| Formula | Case | Theory | Remark | Result |
|---|---|---|---|---|
| Ca-substituted polar orthorhombic Hf<sub>0.5</sub>Zr<sub>0.5</sub>O<sub>2</sub> with Ca on 3.12% of cation sites and 1.56% of the O sites vacant to compensate it | ε<sub>xx</sub> = ε<sub>yy</sub> = -2% referred to the polar phase's (001) plane, this phase's own lowest-energy orientation, one SQS realization, Zr<sub>16</sub>Hf<sub>15</sub>CaO<sub>63</sub> | r2SCAN+rVV10 | - | mean Bader charge of Ca 1.58 e; mean Bader charge of Hf 2.73 e; mean Bader charge of Zr 2.68 e; mean Bader charge of O -1.36 e |
| Ca/W co-substituted ZrO<sub>2</sub> (monoclinic, P21/c) with cation fractions of 6.25% and 6.25%, respectively | no applied stress, one SQS realization with cell contents Zr<sub>28</sub>Ca<sub>2</sub>W<sub>2</sub>O<sub>64</sub> | r2SCAN+rVV10 | - | mean Bader charge of Ca 1.58 e; mean Bader charge of Zr 2.68 e; mean Bader charge of W 3.14 e; mean Bader charge of O -1.32 e |
| Ca:ZrO<sub>2</sub>, monoclinic P21/c, with Ca on 3.12% of cation sites, compensating V_O on 1.56% and uncompensated V_O on 1.56% of O sites | no applied stress, one SQS realization with cell contents Zr<sub>31</sub>CaO<sub>62</sub> | r2SCAN+rVV10 | - | mean Bader charge of Ca 1.57 e; mean Bader charge of Zr 2.64 e; mean Bader charge of O -1.34 e |
| Ca-substituted polar orthorhombic ZrO<sub>2</sub> with Ca on 3.12% of cation sites and 1.56% of the O sites vacant to compensate it | ε<sub>xx</sub> = ε<sub>yy</sub> = -3% referred to the polar phase's (111) plane, this phase's own lowest-energy orientation, one SQS realization, Zr<sub>31</sub>CaO<sub>63</sub> | r2SCAN+rVV10 | - | mean Bader charge of Ca 1.57 e; mean Bader charge of Zr 2.68 e; mean Bader charge of O -1.34 e |
| calcium-doped tetragonal Hf<sub>0.5</sub>Zr<sub>0.5</sub>O<sub>2</sub> (space group P42/nmc) with Ca on 9.38% of its cation sites and compensating vacancies on 4.69% of its O sites | no applied stress, one SQS realization with cell contents Zr<sub>15</sub>Hf<sub>14</sub>Ca<sub>3</sub>O<sub>61</sub> | r2SCAN+rVV10 | the tetragonal cell is distorted, and is tetragonal only on average; nearer to cubic than to tetragonal | mean Bader charge of Ca 1.60 e; mean Bader charge of Hf 2.73 e; mean Bader charge of Zr 2.69 e; mean Bader charge of O -1.37 e |
| antipolar orthorhombic (Pbca) HfO2 with Ca on 3.12% of the cation sites and compensating vacancies on 1.56% of the O sites | clamped to the polar phase's (001) plane at -3% biaxial strain, in its own lowest orientation, one quasi-random Hf31CaO63 cell | r2SCAN+rVV10 | - | mean Bader charge of Ca 1.57 e; mean Bader charge of Hf 2.72 e; mean Bader charge of O -1.36 e |